[DFT-HSE06] L12 AgCu3: longitudinal sound velocity v_l (polycrystalline) = 4.287 km s⁻¹, polycrystalline transverse sound velocity = 2.124 km s⁻¹, θ_D^el = 298.1 K
[PBEsol+DMFT] tetragonal BMo, +1% uniaxial strain parallel to [001]: maximum dynamically screened moment of a d shell in the paramagnetic state = 0.055 μ_B, largest unscreened (instantaneous) d-shell local moment = 1.718 μ_B, ratio of the quasiparticle effective mass to the band mass = 1.082
[PBEsol+DMFT] Heusler AlCu2Ti: maximum dynamically screened moment of a d shell in the paramagnetic state = 0.142 μ_B, largest unscreened (instantaneous) d-shell local moment = 1.661 μ_B, ratio of the quasiparticle effective mass to the band mass = 1.148
[HISS] GdCoPbSi2 (space group C2): DOS within ~0.4 eV of E_F = 0.264 states/eV per atom, spin polarization ratio near the Fermi energy = 0.99 %, maximum local spin moment = 7.115 μ_B
[DFT-HSE06] NiOs2PdSn4Ta4 (space group I-4), +1.5% equibiaxial strain in (001): computed E_gap = 0.78 eV
[PET-MAD-S 1.6 (machine-learned potential)] CsHP (space group C2/m) (remark: without LO-TO splitting): top zone-centre optical mode = 2231 cm-1
[DFT-r2SCAN] Ni3ZnAl2 (space group P4/mmm): unit-cell edge length a = 2.851 Å, lattice parameter c = 8.625 Å, density = 7.000 g/cm^3, average distance from each atom to its closest neighbor = 2.462 Å
[MACE-MPA-0 (machine-learned potential)] BiO2 (space group P4_2/mnm), relaxed from the rutile structure: E_f = -1.16 eV/atom